Formula; Case; Method; Remark; Result
a-InGaO (In:Ga = 1:2); "Ga atom (bonded to 4 O; 3.68 Å from the defect) at an O vacancy holding one H (charge -1; as H on metal; the missing O was bonded to 2 In and 2 Ga; nearest metals In at 1.8 Å, Ga at 2.0 Å, In at 2.1 Å, Ga at 2.5 Å and Ga at 3.7 Å)"; r2SCAN meta-GGA; "such values missed their lab check; a learned potential made the glass; metals trap two of the electrons, and in HSE06 such forms are almost never as stable as charge +1"; "quadrupole coupling C_Q of ⁷¹Ga 11.2 MHz; field-gradient asymmetry η 0.57"
a-GaZnO (Ga:Zn = 5:1); "Ga atom (bonded to 4 O; to 5 O without the defect; 2.13 Å from the defect) at an O vacancy with one H 2.4 Å away (charge -1; as H on metal; the missing O was bonded to 2 Ga and 1 Zn; the metals nearest to the vacant site are Ga at 1.5 Å, Zn at 1.7 Å, Ga at 2.1 Å, Ga at 2.6 Å and Ga at 2.9 Å)"; r2SCAN meta-GGA; "such values missed their lab check; a learned potential made the glass; metals trap two of the electrons"; "quadrupole coupling C_Q of ⁷¹Ga -24.7 MHz; field-gradient asymmetry η 0.78"
a-GaZnO (Ga:Zn = 1:1); Ga atom (bonded to 4 O at 1.82 to 1.85 Å), pristine, quenched model 8; HSE06 on r2SCAN geometries; "such values missed their lab check; a learned potential made the glass; the sign means little, as η is near 1"; quadrupole coupling C_Q of ⁷¹Ga -12.7 MHz
a-InGaO (In:Ga = 1:5); Ga atom (bonded to 4 O at 1.80 to 1.86 Å), pristine, quenched model 8; r2SCAN meta-GGA; "such values missed their lab check; a learned potential made the glass"; "quadrupole coupling C_Q of ⁷¹Ga 19.8 MHz; field-gradient asymmetry η 0.44"
a-Ga2O3; "Ga atom (bonded to 4 O; 3.65 Å from the defect) at an O vacancy (charge 0; the missing O was bonded to 3 Ga; nearest metals Ga at 1.4 Å, Ga at 1.7 Å, Ga at 2.3 Å, Ga at 3.3 Å and Ga at 3.4 Å)"; r2SCAN meta-GGA; "such values missed their lab check; a learned potential made the glass; includes a lasting rearrangement of the glass"; "quadrupole coupling C_Q of ⁷¹Ga -13.7 MHz; field-gradient asymmetry η 0.89"
a-InGaZnO (In:Ga:Zn = 1:2:1); "Ga atom (bonded to 4 O; to 5 O without the defect; 3.90 Å from the defect) at an O vacancy (charge 0; the missing O was bonded to 1 In and 3 Ga; nearest metals Ga at 1.4 Å, In at 2.0 Å, Ga at 2.3 Å, Ga at 2.6 Å and Ga at 3.5 Å)"; HSE06 on r2SCAN geometries; "such values missed their lab check; a learned potential made the glass"; quadrupole coupling C_Q of ⁷¹Ga 16.8 MHz
a-InGaZnO (In:Ga:Zn = 1:4:1); "Ga atom (bonded to 4 O; to 6 O without the defect; 3.97 Å from the defect) at interstitial H (charge -1; as H on metal; nearest metals In at 1.9 Å, In at 2.1 Å, Ga at 2.8 Å, In at 3.0 Å and Ga at 3.0 Å)"; HSE06 on r2SCAN geometries; "such values missed their lab check; a learned potential made the glass; usually not the lowest form at this charge"; quadrupole coupling C_Q of ⁷¹Ga 22.8 MHz
a-InGaO (In:Ga = 1:1); Ga atom (bonded to 4 O at 1.84 to 1.89 Å), pristine, quenched model 7; r2SCAN meta-GGA; "such values missed their lab check; a learned potential made the glass"; "quadrupole coupling C_Q of ⁷¹Ga 15.5 MHz; field-gradient asymmetry η 0.37"
a-InGaZnO (In:Ga:Zn = 2:3:1); Ga atom (bonded to 5 O at 1.82 to 2.08 Å), pristine, quenched model 5; HSE06 on r2SCAN geometries; "such values missed their lab check; a learned potential made the glass"; quadrupole coupling C_Q of ⁷¹Ga 19.2 MHz
a-GaZnO (Ga:Zn = 1:2); "Ga atom (bonded to 4 O; 2.49 Å from the defect) at interstitial H (charge -1; as a hydroxyl; nearest metals Zn at 2.5 Å, Ga at 2.5 Å, Zn at 2.6 Å, Zn at 2.7 Å and Zn at 3.0 Å)"; r2SCAN meta-GGA; "such values missed their lab check; a learned potential made the glass; metals trap two of the electrons, and in HSE06 such forms are almost never as stable as charge +1; includes a lasting rearrangement of the glass"; "quadrupole coupling C_Q of ⁷¹Ga 21.6 MHz; field-gradient asymmetry η 0.72"
a-InGaZnO (In:Ga:Zn = 1:1:2); Ga atom (bonded to 4 O at 1.85 to 1.87 Å), pristine, quenched model 7; HSE06 on r2SCAN geometries; "such values missed their lab check; a learned potential made the glass"; quadrupole coupling C_Q of ⁷¹Ga -6.6 MHz
amorphous In-Ga oxide (In:Ga = 3:1); "Ga atom (bonded to 4 O; to 5 O without the defect; 2.40 Å from the defect) at an O vacancy (charge +2; the missing O was bonded to 3 In and 1 Ga; nearest metals In at 1.9 Å, In at 2.2 Å, Ga at 2.4 Å, In at 2.6 Å and In at 3.3 Å)"; r2SCAN meta-GGA; "such values missed their lab check; a learned potential made the glass"; "quadrupole coupling C_Q of ⁷¹Ga 18.1 MHz; field-gradient asymmetry η 0.39"
a-GaZnO (Ga:Zn = 2:1); "Ga atom (neighbours O at 1.79, 1.84, 1.88 and 1.90 Å; nearest metal Zn at 2.89 Å; 2.29 Å from the defect) at interstitial H (charge +1; as a hydroxyl; nearest metals Ga at 2.3 Å, Zn at 2.4 Å, Ga at 2.5 Å, Ga at 2.5 Å and Zn at 2.6 Å)"; r2SCAN meta-GGA; "such values missed their lab check; a learned potential made the glass; the sign means little, as η is near 1"; "quadrupole coupling C_Q of ⁷¹Ga 15.8 MHz; field-gradient asymmetry η 0.91"
amorphous In-Ga oxide (In:Ga = 2:1); "Ga atom (bonded to 6 O; 2.67 Å from the defect) at interstitial H (charge -1; as a hydroxyl; nearest metals In at 2.5 Å, Ga at 2.7 Å, In at 2.8 Å, In at 2.8 Å and Ga at 2.9 Å)"; LAK on r2SCAN geometries; "such values missed their lab check; a learned potential made the glass; it may ionize in a larger cell; metals trap two of the electrons, and in HSE06 such forms are almost never as stable as charge +1; includes a lasting rearrangement of the glass"; quadrupole coupling C_Q of ⁷¹Ga 21.0 MHz
a-InGaZnO (In:Ga:Zn = 1:3:6); Ga atom (bonded to 4 O at 1.85 to 1.91 Å), pristine, quenched model 5; HSE06 on r2SCAN geometries; "such values missed their lab check; a learned potential made the glass"; quadrupole coupling C_Q of ⁷¹Ga 15.0 MHz
amorphous In-Ga-Zn oxide (In:Ga:Zn = 3:2:1); "Ga atom (bonded to 4 O; 2.95 Å from the defect) at an O vacancy (charge +2; the missing O was bonded to 1 In and 2 Ga; nearest metals Ga at 1.7 Å, In at 2.4 Å, Ga at 2.9 Å, Ga at 3.0 Å and In at 3.4 Å)"; HSE06 on r2SCAN geometries; "such values missed their lab check; a learned potential made the glass; includes a lasting rearrangement of the glass"; quadrupole coupling C_Q of ⁷¹Ga 20.1 MHz
a-InGaZnO (In:Ga:Zn = 2:1:1); "Ga atom (bonded to 4 O; 3.62 Å from the defect) at an O vacancy holding one H (charge -1; as H on metal; the missing O was bonded to 1 In, 1 Ga and 1 Zn; nearest metals Zn at 1.5 Å, Ga at 1.8 Å, In at 2.0 Å, Ga at 2.7 Å and Zn at 3.5 Å)"; r2SCAN meta-GGA; "such values missed their lab check; a learned potential made the glass; the structure isn't a minimum in HSE06; it may ionize in a larger cell; metals trap two of the electrons, and in HSE06 such forms are almost never as stable as charge +1"; "quadrupole coupling C_Q of ⁷¹Ga 19.8 MHz; field-gradient asymmetry η 0.72"